DFT results

CsCeTa2O7 (P4/mmm)
functional: r2SCAN+U shifted to the HSE06 gap
long-wavelength refractive index: 1.94
high-frequency dielectric constant: 3.77
589 nm refractive index: 1.98
long-wavelength birefringence: 0.055
optical anisotropy Δn (589 nm): 0.057
Abbe number: 35

V2ThSi2C (P4/mmm, no. 123)
functional: DFT (r2SCAN)
mean Bader effective charge QB of Th: 1.82 e
mean Bader effective charge QB of V: 1.08 e
mean Bader effective charge QB of Si: -1.13 e
mean Bader effective charge QB of C: -1.72 e